According to r2SCAN+rVV10, a wurtzite-phase GaN (0001) layer between two grounded Mo-terminated MoN (0001) contacts (8 cation planes thick, NiAs-type MoN strained to fit the film, single domain, planes counted from the interface that the polarization points away from) (remark: not checked against measurements; an interface reacted) has an out-of-plane polar off-centering of cations relative to anions in cation plane 1 of 0.69 angstrom, an out-of-plane polar off-centering of cations relative to anions in cation plane 2 of 0.64 angstrom, an out-of-plane polar off-centering of cations relative to anions in cation plane 3 of 0.65 angstrom, an out-of-plane polar off-centering of cations relative to anions in cation plane 4 of 0.65 angstrom, an out-of-plane polar off-centering of cations relative to anions in cation plane 5 of 0.65 angstrom and an out-of-plane polar off-centering of cations relative to anions in cation plane 6 of 0.65 angstrom.
At the DFT (r2SCAN) level, an unsupported nanowire of diameter 0.93 nm with its axis along [100], made of RuSi [Pm3̄m] (16 atoms per unit cell, composition Ru₈Si₈) (remark: magnetic here, unlike the bulk, perhaps spuriously; functionals differ widely on its moments; its moments gain little, and may vanish with more k-points) shows a maximum atomic magnetic moment of 0.13 Bohr magnetons, an algebraically smallest magnetic moment on any atom (largest moment defined as positive) of 0.00 Bohr magnetons and a Σμ_i over all atoms in the 16-atom cell of 0.66 Bohr magnetons.
According to DFT (r2SCAN), a sulfur-for-oxygen substitution neighboring an oxygen self-interstitial (S_O–Oᵢ) in α-quartz SiO₂ [P3₂21] (charge 0, atom: O with 1 Si at 1.63 Å and 1 S at 1.69 Å, 1.7 Å from the defect) has a ground-state partial charge on oxygen from Bader analysis of -1.34 e and a defect-induced change in the Bader charge on oxygen of 0.28 e.
According to DFT (r2SCAN), calcium-doped HfO₂ in the polar Pca2_1 phase, Ca on 3.12% of cation sites with compensating V_O on 1.56% of O sites ((001) film, +2% epitaxial strain, one Hf₃₁CaO₆₃ SQS supercell) (remark: not checked against measurements) has an average clamped static dielectric constant of 24.4, an out-of-plane static relative permittivity of the film, strain-clamped of 25.4, a tr(ε∞)/3 of 4.63, a static relative permittivity εr along the long axis a at constant strain of 20.4, an εb at fixed strain (static) of 27.4 and a static dielectric constant parallel to the polarization axis c at constant strain of 25.4.
According to ωB97M-V//ωB97X-D3(BJ), the dissociative attachment process e + CoS₂ → S + CoS⁻ in the gas phase (remark: not checked against measurements; a ground state's spin is unsure) has a thermochemical onset at 0 K of 0.93 eV.
According to vdW-DF2, EtI adsorbed on bare β-Mo2N(001) (coverage 0.69 per nm², intact) (remark: the same calculation in r2SCAN+rVV10 missed its lab check; the surface is metastable, as it has a lower form; at best metastable, as a reacted form is lower in r2SCAN+rVV10) has an adsorbate binding energy Eb (more negative = stronger binding) of -0.85 eV.
At the rev-vdW-DF2 level, an antiparallel-stacked HfS₂ bilayer in the AbC AcB configuration (8 GPa pressure applied perpendicular to the layers, first letter is the lowest site, anion sites in capitals) (remark: not checked against measurements; sensitive to the choice of valence shells) shows an interlayer spacing d (between the facing atomic planes) of 2.489 angstrom.
According to scalar-relativistic CCSD(T), a free pair of neutral cadmium and hafnium atoms (most stable electronic state found, E = 0 for the dissociated atoms) (remark: not checked against measurements; lacks spin-orbit coupling, which matters here) has a pair potential V(r) at r = 1.8 Å of 10.71 eV, a pair potential V(r) at r = 2 Å of 4.765 eV, a pair potential V(r) at r = 2.2 Å of 2.184 eV, a pair potential V(r) at r = 2.4 Å of 0.748 eV, a pair potential V(r) at r = 2.6 Å of 0.118 eV and a pair potential V(r) at r = 2.8 Å of -0.124 eV.
According to ωB97M(2)//PBE0-D3(BJ), the gas-phase reaction MoO2Cl2(SMe2) → MoO2Cl2 + Me2S (remark: this method missed its lab check) has a bond dissociation enthalpy (BDE) at 298 K of 58.6 kJ mol⁻¹.
At the transition-state theory on ωB97M-V//PBE0-D3(BJ) level, the gas-phase reaction InCl2(NiPr2) → InCl2(NHiPr) + propene (remark: not checked against measurements) shows a decadic logarithm of k∞ in s⁻¹ at a temperature of 200 °C of -17.3, a decadic logarithm of k∞ in s⁻¹ at a temperature of 300 °C of -12.0 and a decadic logarithm of k∞ in s⁻¹ at a temperature of 400 °C of -8.2.
According to PBE0-D3(BJ)//ωB97X-D3(BJ), gaseous WOS (name: oxosulfidotungsten) (remark: not checked against measurements) has a vertical detachment energy of the anion of 2.70 eV.
At the RPBE + defect scattering theory level, interstitial P in Au [Fm-3m] shows a residual resistivity per atomic percent in the dilute limit of 9.44 μΩ cm per at.%.
At the RPBE//rev-vdW-DF2 level, a (101)-oriented TiSi₂ surface [Fddd] (axes: 4.8 × 8.3 × 8.5 Å) (remark: not checked against measurements) shows a specific surface energy of 1.68 J m-2.
According to DFT (r2SCAN), an O atom (neighbours Ga at 1.89 Å (which has 4 O), Zn at 2.05 Å (3 O), In at 2.18 Å (6 O), Zn at 2.23 Å (4 O); 3.64 Å from the defect) at an O vacancy holding one H (charge +1; as H on metal; the missing O was bonded to 2 Ga and 1 Zn; nearest metals Ga at 1.8 Å, Zn at 2.0 Å, Ga at 2.8 Å, Zn at 3.2 Å and In at 3.3 Å) in amorphous InGaZnO4 (remark: not checked against measurements; a learned potential made the glass; without the cell's charged background, about 0.2 eV higher per unit of positive charge; with the core hole its sign may differ) has an O 1s XPS binding energy shift (initial-state approximation) referenced to the mean of all O sites in the defect-free film of 0.53 eV and an initial-state chemical shift of the O 1s XPS binding energy from the same atom's defect-free value of 0.60 eV.
According to rev-vdW-DF2, the NiSi(010) slab with one F atom substituted at the Ni site 5.0 Å below its Ni/Si-terminated surface (lattice parameters b < a < c, F moves off the lattice site on relaxation) (remark: this method missed its lab check on pure metals) has an energy to replace nickel with fluorine, using ferromagnetic solid nickel and gas-phase HF minus ½ H₂ as reservoirs of 3.19 eV.
At the ωB97X-D3(BJ) level, the transition state of the gas-phase abstraction Ru(PhEt)(chd) + OH → Ru(cyclo[C(CHCH3)CHCHCHCHCH])(chd) + H2O (doublet path; PhEt: ethylbenzene, chd: 1,3-cyclohexadiene) shows an imaginary-mode wavenumber (magnitude) of 1516 cm-1, a r_Ru–O (extra reactant–reactant bond) of 2.14 angstrom, a MBO of the extra Ru–O bond between the two reactants of 0.44, a sum of Hirshfeld atomic charges Σq over the fragment from reactant 1 of 0.15 e and a total spin population on the atoms of the first reactant of 0.94.
According to ωB97M-V//ωB97X-D3(BJ), the gas-phase dissociative ionization e⁻ + Ru(Me-amd)2(CO)2 → Ru(Me-amd)(CO)2 + Me-amd⁺ (rearranged) + 2 e⁻ (Me-amd: N,N'-dimethylacetamidinato) (remark: not checked against measurements) has a thermochemical onset at 0 K of 11.26 eV.
At the LAK ΔSCF on r2SCAN geometries level, an O atom (neighbours Ga at 1.83 Å (which has 4 O), Ga at 1.89 Å (5 O), Zn at 1.97 Å (5 O)) in amorphous indium gallium zinc oxide with an atomic ratio of In:Ga:Zn = 3:1:1 (defect-free, melt-quenched sample 4) (remark: not checked against measurements; a learned potential made the glass) shows an O 1s core-level binding energy shift relative to the O average in the defect-free film of 0.32 eV.
At the r2SCAN+rVV10 level, ZnMe2 adsorbed on Ir(111), with a quarter layer of O in fcc hollows (2×2) (coverage 0.98 per nm², reacted: split into ZnCH3 (on Ir) and CH3 (on Ir), 1 Zn-C bond opened) (remark: not checked against measurements) shows a reactive chemisorption energy, gas-phase reference (negative = exothermic) of -2.43 eV.
At the HISS level, near-interface oxygen vacancy in a-Al₂O₃/a-In₃GaZn₂O₈ (1.4 Å into the amorphous Al2O3 from interface 2, total charge 0, reaction: the O vacancy + H2 → 2 H on its cations) (remark: one path at one site in one model; not checked against measurements) shows a TS energy referenced to the separated reactants, neutral site and gas-phase H₂ of 1.62 eV and a final-state energy relative to the isolated neutral site and gas-phase H₂ of -0.89 eV.
At the RPBE ΔSCF on r2SCAN+rVV10 geometries level, an F atom (bonded to Ti; F-Ti 1.77 Å) of intact adsorbed TiF4 on Si-terminated bare CoSi₂(111) surface (outermost trilayer Si-Co-Si) (surface coverage 0.91 nm⁻²) (remark: its lab check passed, but had no case like this) shows a F 1s core-level binding energy (CLBE, Fermi-level reference, aligned to one measured peak) of 683.97 eV.
According to DFT (r2SCAN), an O atom (bonded to 2 In and 2 Ga; to 1 In and 2 Ga without the defect; 2.35 Å from the defect) at interstitial H (charge -1; as H on metal; nearest metals Ga at 1.7 Å, In at 2.0 Å, Ga at 3.3 Å, In at 3.3 Å and In at 3.4 Å) in In-Ga-O in the amorphous phase (In:Ga at. ratio 1:1) (remark: such values missed their lab check; a learned potential made the glass; usually not the lowest form at this charge) has a ¹⁷O C_Q of 2.83 MHz and a quadrupolar asymmetry parameter ηQ of 0.30.
At the PBEsol + Boltzmann transport with a constant mean free path level, TlMgLi₂ [Fm3̄m] (geometry optimized at the r²SCAN level) (remark: not checked against measurements) shows a transverse orbital magnetoresistance Δρ/ρ at Bλ = 100 T nm (averaged over three axes) of 0.66 %, a transverse orbital magnetoresistance Δρ/ρ at Bλ = 1000 T nm (averaged over three axes) of 28 %, a longitudinal orbital MR ratio [ρ(B) − ρ(0)]/ρ(0) at Bℓ = 100 T nm, three-axis mean of 0.41 % and a longitudinal orbital MR ratio [ρ(B) − ρ(0)]/ρ(0) at Bℓ = 1000 T nm, three-axis mean of 15 %.
According to r2SCAN+rVV10, the reaction P-O + NH3 → P-NH2 + H-O of one molecule with one P-O bond in B- and P-doped silica glass with B:P:Si = 3:2:14 (simulated as Si₂₈B₆P₄O₇₅) (at one 1.56 Å bond in a linkage with P–O–B angle 110°, chosen for a low saddle-point energy, nearest neighbours 4 O for the attacked P and 1 B plus 1 P for the leaving O) (remark: barely checked against measurements; the glass is a bond-switching model; other bonds change too; probably about 0.2 eV too low, to judge by coupled cluster on molecules; the highest of 2 saddles) has an activation energy relative to the molecule's lowest-energy state next to the bond of 1.24 eV.